## Si substituting for Ru at the metastable form of the coincidence interface of RuAl(110) with O-terminated α-quartz SiO2(0001), one solute atom per 1.26 nm², matched at 10:6 surface cells, rotated by 0°, SiO2 strained by 1.1% and -1%
DFT-r2SCAN results
remark: not checked against measurements; an idealized interface, with no sites tried inside the SiO2; the partner has distorted; the clean interface may be only metastable; may not be fully relaxed; the host has moments that may be an artifact; the interface was relaxed in a higher electronic state; the conductor would break within itself first; the fracture surfaces are metastable; the bare oxygen-rich face may have a lower form
energy to move a solute from a substitutional site in bulk RuAl to the RuAl fracture surface (negative if bound): -2.96 eV

## a-SiOCN (11 at.% H, Si40O40N18C10H14 supercell), one H2 molecule, at one cell's lowest site, centred 2.33 Å from the nearest atom of the undisturbed glass, closest contact H to H 2.34 Å
rev-vdW-DF2 on r2SCAN+rVV10 geometries results
remark: not checked against measurements; the glass is a bond-switching model
E_sol (vs. free gas, < 0 if bound): -0.15 eV

## otherwise clean GaAs(001)-β2(2×4), reaction H* → H(g) (desorption of a radical) at a surface Ga atom at the trench's edge, a neighbouring As bears nothing, 2.55 nm² cell
HSE06-D3(BJ)//r2SCAN+rVV10 results
remark: not checked against measurements
desorption energy: 1.74 eV

## Si(111) with one H on each top Si atom, etch step (*Si)SiHCl2 + H(g) → *Si• + SiH2Cl2(g) (H• breaking the last Si-Si back bond), 1.15 nm² cell
RPBE//r2SCAN+rVV10 results
remark: not checked against measurements
overall reaction energy, separated reactants to separated products: -1.47 eV
reaction energy from the separated reactants to the adsorbed products, before desorption: -1.32 eV
energy of the desorbed gaseous product relative to its adsorbed state: -0.15 eV

## TS for N penetration into the Ni/Si-terminated NiSi(111) surface, axes b < a < c, the most weakly bound atom of an adsorbed layer of 10.4 N atoms/nm² (8 per cell), with the others left on the surface, between its most stable site up to 2.15 Å deep and that 2.15 to 4.3 Å deep
rev-vdW-DF2 results
remark: a whole plane shifted sideways, so it may depend on the slab's size
magnitude of the largest host-atom displacement from all N in the simulation cell: 1.97 Å
host-lattice strain energy per cell due to all N atoms: 6.63 eV

## β-silicon nitride, Al_{Si} center, charge -1, Cs symmetry
RPBE at r2SCAN's lattice results
average Al–N bond length over 4 bonds to the defect Al: 1.828 Å

## amorphous HfO2 with 6.7 OH per nm², reaction O-H* + MoO2Br2 → O-MoOBr2(OH)*, 1.19 nm² cell, gas at 10 Pa
transition-state theory on optB88-vdW//r2SCAN+rVV10 results
remark: r2SCAN+rVV10 missed its lab check on sticking probabilities; one patch of a glass that a learned potential made
decadic logarithm of the rate coefficient in s⁻¹ for reaction out of the adsorbed state at 250 °C: 9.6

## a-In–Ga–Zn–O with cation ratio In:Ga:Zn = 1:1:4, random atom, defect-free
HSE06 ΔSCF on r2SCAN geometries results
remark: not checked against measurements; a learned potential made the glass
Zn 2p BE shift vs. the defect-free film's Zn mean (lowest of 8 sites): -0.20 eV
Eb(Zn 2p, highest of 8 sites) − Eb(Zn 2p, defect-free film mean): 0.42 eV
Zn 2p XPS BE shift variability between sites (1 SD, n = 8): 0.20 eV

## fluorinated α-Al2O3(0001) with 15.3 F/nm², reaction Al(OH)* + 2 F* → Al vacancy + AlF2(OH)(g) at a top Al atom (originally bonded to 3 O and 3 F), 1.37 nm² cell
rev-vdW-DF2//r2SCAN+rVV10 results
remark: not checked against measurements
energy required for desorption of the etch product: 4.18 eV

## GaCl2(H2O)-SbH2 + Br2 reaction in water (Ga–Sb bond oxidation, cluster model of GaSb), 3 further explicit waters, etchant at 1 mol/L, multistep oxidation
ωB97M-V/SMD//B3LYP-D4 results
remark: this method missed its lab check; no saddle was found, so a constrained structure stands in for it; includes the metal's uptake of water; the metal may hold too few waters
Gibbs energy at 25 °C of the second transition state, where the antimony–bromine bond forms, referenced to infinitely separated reactants: -144.0 kJ mol⁻¹

## tricarbonyl(1,3-cyclohexadiene)ruthenium adsorbed on dried amorphous SiO2, with strained, exposed Si and 1.4 free OH per nm², coverage 0.69 per nm², intact
HSE06-D3//r2SCAN+rVV10 results
remark: the same calculation in r2SCAN+rVV10 missed its lab check; one small patch, and a learned potential made the glass; the surface is metastable, as it has a lower form
E_ads (negative for stable adsorption): -0.87 eV

## substitutional N on the Si site with added H near the SiO2/Si(001) interface, 2.8 Å into the Si from interface 1
DFT-HSE06 results
remark: one site in one model; includes a wider rearrangement of the stack; not checked against measurements
H binding energy for a Fermi level at the top of the Si valence band, measured from interstitial H lying 7.1 Å into the Si (positive means bound): 1.68 eV
energy released on capture of an interstitial H atom from 7.1 Å inside the Si with the Fermi level midway between the VBM and CBM of Si: 2.31 eV
H binding energy referenced to an interstitial site 7.1 Å inside the Si (Fermi energy at the CBM of Si, positive if favorable): 1.64 eV